Simulation summary

Q: What does PBE give for MgSn3O4 (Cm)?
A: The mean bond length between the Sn site and its 4 nearest neighbours is 2.424 Å.

Q: What does PBE+D3(BJ) give for Ta2SnS6 (C2/m)?
A: The mean bond length between the Sn site and its 4 nearest neighbours is 2.737 Å.